compound & symmetry & system & functional & remark & result \\
\hline
V$_{2}$AlC & #194 & MAX-phase structure, in tension along [2-1-10], other stresses relaxed & r2SCAN & run without spin, though a magnetic state lies lower at the highest stress; past the first instability in r2SCAN & lowest phonon frequency (over a small supercell's wavevectors without the translations, negative if imaginary, at 20% tensile strain) -2.27 THz \\
CdTe & #216 & in biaxial tension in (100), equal strains in the plane, free along its normal & r2SCAN & past the first instability in r2SCAN & lowest phonon frequency (over a small supercell's wavevectors without the translations, negative if imaginary, at 20% biaxial strain) -0.14 THz; lowest phonon frequency (over a small supercell's wavevectors without the translations, negative if imaginary, at 22% biaxial strain) -1.09 THz; lowest phonon frequency (over a small supercell's wavevectors without the translations, negative if imaginary, at 24% biaxial strain) -1.32 THz \\
TiAl & P4/mmm & L10 structure, in tension along [110], other stresses relaxed & r2SCAN & past the first instability in r2SCAN & lowest phonon frequency (over a small supercell's wavevectors without the translations, negative if imaginary, at 7.5% tensile strain) -0.44 THz; lowest phonon frequency (over a small supercell's wavevectors without the translations, negative if imaginary, at 10% tensile strain) -2.30 THz; lowest phonon frequency (over a small supercell's wavevectors without the translations, negative if imaginary, at 12.5% tensile strain) -3.10 THz \\
TiO2 & P42/mnm & rutile-type structure, in tension along [110], other stresses relaxed & r2SCAN & past the first instability in r2SCAN & lowest phonon frequency (over a small supercell's wavevectors without the translations, negative if imaginary, at 1% tensile strain) -2.94 THz; lowest phonon frequency (over a small supercell's wavevectors without the translations, negative if imaginary, at 2.5% tensile strain) -5.12 THz; lowest phonon frequency (over a small supercell's wavevectors without the translations, negative if imaginary, at 5% tensile strain) -7.08 THz; lowest phonon frequency (over a small supercell's wavevectors without the translations, negative if imaginary, at 7.5% tensile strain) -8.41 THz; lowest phonon frequency (over a small supercell's wavevectors without the translations, negative if imaginary, at 12.5% tensile strain) -9.60 THz \\
CuBe & #221 & in tension along [110], other stresses relaxed & r2SCAN & past the first instability in r2SCAN & lowest phonon frequency (over a small supercell's wavevectors without the translations, negative if imaginary, at 7.5% tensile strain) -1.54 THz; lowest phonon frequency (over a small supercell's wavevectors without the translations, negative if imaginary, at 12.5% tensile strain) -3.43 THz; lowest phonon frequency (over a small supercell's wavevectors without the translations, negative if imaginary, at 20% tensile strain) -5.04 THz \\
SnO$_{2}$ & #136 & rutile-type structure, in tension along [001], other stresses relaxed & r2SCAN & - & lowest phonon frequency (over a small supercell's wavevectors without the translations, negative if imaginary, at 15% tensile strain) 2.12 THz; lowest phonon frequency (over a small supercell's wavevectors without the translations, negative if imaginary, at 20% tensile strain) 0.62 THz \\
ZrN & #225 & under a constant hydrostatic pressure of 8 GPa, in tension along [100], other stresses relaxed, stress and strain counted from the hydrostatic state & r2SCAN & past the first instability in r2SCAN & lowest phonon frequency (over a small supercell's wavevectors without the translations, negative if imaginary, at 10% tensile strain) -1.78 THz; lowest phonon frequency (over a small supercell's wavevectors without the translations, negative if imaginary, at 12.5% tensile strain) -7.17 THz \\
RuO2 & P42/mnm & rutile-type structure, in shear on (010) along [001], other stresses relaxed & r2SCAN & run without spin, though a magnetic state lies lower at the highest stress & lowest phonon frequency (over a small supercell's wavevectors without the translations, negative if imaginary, at 17.5% shear strain) 1.76 THz; lowest phonon frequency (over a small supercell's wavevectors without the translations, negative if imaginary, at 24.5% shear strain) 1.84 THz \\